r2SCAN meta-GGA run on hexagonal Hf3Zr7Ga3Sb3 (P-62m), Ga(Hf)×, 32-atom host supercell finished: electronic DOS in a window of about ±0.4 eV centered on the Fermi energy = 0.596 states/eV per atom
r2SCAN meta-GGA run on orthorhombic Pb2SiGe7 (Imm2) finished: electronic DOS in a window of about ±0.4 eV centered on the Fermi energy = 0.086 states/eV per atom, mixing enthalpy with respect to Imm2 PbSi4 and Imm2 PbGe4 = 0.502 meV atom⁻¹
GGA-PBEsol run on rhombohedral Al4Zr2C5 (R-3m), In(Al) (site 2 of 2), doped with 8.33% indium finished: electronic DOS in a window of about ±0.4 eV centered on the Fermi energy = 0.172 states/eV per atom
BEEF-vdW run on trigonal MgYAlGe2 (P3m1) finished: electronic DOS in a window of about ±0.4 eV centered on the Fermi energy = 0.163 states/eV per atom
HISS run on cubic Zr6AgIn (Pm-3), Ga(In), substituted fraction x = 1/4 finished: electronic DOS in a window of about ±0.4 eV centered on the Fermi energy = 0.634 states/eV per atom
GGA-PBEsol run on NbMoGe4 (C2/m), Re substituting for Mo, 1 in 6 finished: electronic DOS in a window of about ±0.4 eV centered on the Fermi energy = 0.327 states/eV per atom
HSE06 hybrid DFT run on orthorhombic La2Pt4SnSi3 (C222) finished: electronic DOS in a window of about ±0.4 eV centered on the Fermi energy = 0.397 states/eV per atom
r2SCAN+SOC run on trigonal Nb2CN (P3m1) finished: electronic DOS in a window of about ±0.4 eV centered on the Fermi energy = 0.380 states/eV per atom
rMS-RPBEl run on rhombohedral Al2PAs (R-3m), As(P)×, 32-atom host supercell finished: electronic DOS in a window of about ±0.4 eV centered on the Fermi energy = 0.301 states/eV per atom
HSE06 hybrid DFT run on orthorhombic FePd7 (Fmmm) finished: electronic DOS in a window of about ±0.4 eV centered on the Fermi energy = 0.485 states/eV per atom, degree of spin polarisation around EF = -54.79 %, maximum spin magnetic moment on a single atom = 3.847 μB
OFR2 run on hexagonal Zr5Sb3Se (P63/mcm), Se(i)×, 36-atom host supercell finished: electronic DOS in a window of about ±0.4 eV centered on the Fermi energy = 0.575 states/eV per atom
SOGGA run on rhombohedral V3Mn4Si (R-3m), Sn(V) (8-fold site), substituted fraction x = 1/12 finished: electronic DOS in a window of about ±0.4 eV centered on the Fermi energy = 0.637 states/eV per atom, degree of spin polarisation around EF = -37.34 %, net spin magnetization integrated over the cell = 4.986 μB, maximum spin magnetic moment on a single atom = 0.820 μB
HSE06 hybrid DFT run on tetragonal La2Ag3GaAl4 (P-4m2), Ge(Ga), substituted fraction x = 1/4 finished: electronic DOS in a window of about ±0.4 eV centered on the Fermi energy = 0.366 states/eV per atom
GGA-PBEsol run on orthorhombic Hf2Co5B4 (Fmmm), Ru(Co) (site 1 of 3), substituted fraction x = 1/15 finished: electronic DOS in a window of about ±0.4 eV centered on the Fermi energy = 0.524 states/eV per atom
r2SCAN+D3(BJ) run on monoclinic HfZrSe2Te2 (C2/m) finished: electronic DOS in a window of about ±0.4 eV centered on the Fermi energy = 0.229 states/eV per atom
r2SCAN+rVV10 run on monoclinic TaMo3Ir8Co4 (Cm) finished: electronic DOS in a window of about ±0.4 eV centered on the Fermi energy = 0.704 states/eV per atom
r2SCAN+SOC run on orthorhombic TaNb3C2 (Pmn21), v(Nb)× (site 1 of 3), 24-atom host supercell finished: electronic DOS in a window of about ±0.4 eV centered on the Fermi energy = 0.470 states/eV per atom
BEEF-vdW run on hexagonal Hf3Zr3AlBi2 (P-62m) finished: electronic DOS in a window of about ±0.4 eV centered on the Fermi energy = 0.456 states/eV per atom
rMS-RPBEl run on trigonal HfZr4NbN6 (P3m1), v(Zr)× (site 2 of 4), 36-atom host supercell finished: electronic DOS in a window of about ±0.4 eV centered on the Fermi energy = 0.299 states/eV per atom
r2SCAN meta-GGA run on monoclinic W5Mo7 (P2/m), Pb(Mo) (site 4 of 4), substituted fraction x = 1/14 finished: electronic DOS in a window of about ±0.4 eV centered on the Fermi energy = 0.519 states/eV per atom
HSE06 hybrid DFT run on monoclinic Co3Cu2 (Cm), Pt(Cu) (next to 10 Co and 2 Cu), substituted fraction x = 1/12 (remark: doubtful: the cells may be in different spin or electronic states, so their differences needn't come from the stated change) finished: electronic DOS in a window of about ±0.4 eV centered on the Fermi energy = 0.285 states/eV per atom, degree of spin polarisation around EF = -27.15 %, net spin magnetization integrated over the cell = 35.74 μB, maximum spin magnetic moment on a single atom = 2.189 μB
r2SCAN meta-GGA run on tetragonal Co4PtNi4 (I4/mmm) finished: electronic DOS in a window of about ±0.4 eV centered on the Fermi energy = 0.866 states/eV per atom, degree of spin polarisation around EF = -67.32 %, maximum spin magnetic moment on a single atom = 2.023 μB
BLYP run on trigonal Ca3Pt2In3 (P31m), Pd(Pt), substituted fraction x = 1/6 finished: electronic DOS in a window of about ±0.4 eV centered on the Fermi energy = 0.553 states/eV per atom
HSEsol run on Sc4IrNiCu2 (R-3m) finished: electronic DOS in a window of about ±0.4 eV centered on the Fermi energy = 0.516 states/eV per atom